Simulation summary

| compound | system | functional | remark | result |
|---|---|---|---|---|
| B- and P-doped silica glass with B:P:Si = 3:2:14 (simulated as Si28B6P4O75) | reaction P-O + HF → P-F + H-O of one molecule with one P-O bond, at one 1.56 Å bond picked as typical, with the attacked P bonded to 4 O, and the leaving O to 1 P and 1 Si at an angle of 151° to the bond | PBE0-D3(BJ) on r2SCAN+rVV10 geometries | the glass is a bond-switching model | calculated zone-centre energy gap of the cell prior to the molecule's arrival 7.81 eV; calculated supercell band gap at Γ with the unreacted molecule nearby 7.81 eV; calculated supercell band gap at Γ in the product state 7.80 eV |
| an adlayer of CO on Si-terminated C54-TiSi2(111) | 1.36 nm² cell | RPBE//rev-vdW-DF2 | not checked against measurements; the surface itself rearranges | mean adsorption energy per adsorbate at 8.8 per nm² (negative values mean binding) -0.30 eV; mean adsorption energy per adsorbate at 11.0 per nm² (negative values mean binding) -0.20 eV; mean adsorption energy per adsorbate at 13.2 per nm² (negative values mean binding) -0.05 eV |